Computed values

DFT (LDA) run on Se6Sn3TaTe2 (P-6m2) (remark: doubtful: it includes the strain energy of another functional's geometry) finished: formation energy per atom = -0.19 eV per atom
PBEsol+DMFT run on AlCo4Nb3 (P4/mmm) finished: maximum dynamically screened moment of a d shell in the paramagnetic state = 0.202 μB, instantaneous d-shell moment (maximum over sites) = 1.741 μB, ratio of the quasiparticle effective mass to the band mass = 1.391
hybrid DFT (HSE06) run on Ag3AsK3Sb (R3m), at 1.5 GPa finished: volumetric change = -5.799 %
GAM run on BIn4P4Sb (Imm2) (remark: without LO-TO splitting) finished: highest phonon wavenumber at q = 0 (without LO–TO splitting) = 439 cm⁻¹
hybrid DFT (HSE06) run on Co2MgSi (Fm-3m) finished: calculated VBM–CBM gap = 0.00 eV
DFT (PBEsol) run on AlB2N2P (Imm2) finished: calculated VBM–CBM gap = 0.00 eV
DFT (PBEsol) run on Al2As3Ga (P3m1), (0001)-plane biaxial strain: +3.6% finished: volume = 24.2 Å³ per atom
DFT (PBEsol) run on Zr5CrN6 (C2/m) (remark: not the ground state) finished: mass density = 7.238 g cm⁻³, average nearest-neighbor distance = 2.195 angstrom, lattice parameter a = 5.506 angstrom, lattice parameter b = 9.542 angstrom, c lattice constant = 5.493 angstrom, β (conventional cell) = 109.7 deg
MVS run on O4TiW (I41md), (001)-plane biaxial strain: +1.6% (remark: doubtful: the average over energy may be far from the value at the Fermi level itself, and can even change the other way) finished: electronic density of states near the Fermi level (within about 0.4 eV) = 0.483 states/eV per atom
WC run on RuSi2 (P4/mmm) (remark: doubtful: it includes the strain energy of another functional's geometry) finished: formation energy per atom = -0.46 eV per atom; vs observed: RuSi2 (phase not stated): formation enthalpy = -16 kcal/mol (298 K)
HSE06+D3 run on thiourea (CH4N2S) (Pnma), at 6 GPa finished: calculated VBM–CBM gap = 4.10 eV
HSE06+D3 run on alpha-CF4 (C2/c), at 0.5 GPa finished: calculated VBM–CBM gap = 11.97 eV
BLYP run on cadmium(II) bromide, sheet, uniaxial strain of +2% in the sheet plane, transverse to the shortest primitive vector finished: CBM depth below vacuum = 4.31 eV
DFT (PBEsol) run on AgINi2O6 (R3), (0001)-plane biaxial strain: +1% (remark: not the ground state) finished: maximum local spin moment = 1.542 μB, strain energy = 1.738 meV/atom, average in-plane stress (tensile positive) = 2.438 GPa
r²SCAN+rVV10 run on WS2F2 (Cmcm) (remark: doubtful: two programs disagree under rev-vdW-DF2) finished: lattice parameter a = 6.802 angstrom, lattice parameter b = 7.637 angstrom
DFT (r2SCAN) run on TiRhCoPb (F-43m) (remark: not the ground state) finished: Debye temperature Θ_D from the average sound velocity = 285.1 K